1. a single Co adatom on Ta(110) with Zn in a quarter of its top layer: r²SCAN+rVV10 (remark: functionals disagree on its spin; the added element's arrangement is assumed) nearest-neighbor Zn distance at the lowest-energy site 2.38 Å, perpendicular height over the clean surface's highest atom, in the most favorable site 1.35 Å, Bader charge at the preferred adsorption site -0.56 e, size of the adatom's Hirshfeld spin moment at its lowest-energy binding site 1.61 μB